Task: estimate the r2SCAN+rVV10 result for an F atom (bonded to Zr of the surface) of reacted SiMe3F (split into C3H9Si (on O) and F (on Zr)) on clean monoclinic ZrO₂(1̄11) surface (adsorbed at an areal density of 0.75/nm²) (remark: other products may be lower).
Answer: F–Zr bond length to the surface 2.06 Å and height along the surface normal, measured from the adsorbate-free slab's topmost heavy atom 0.3 Å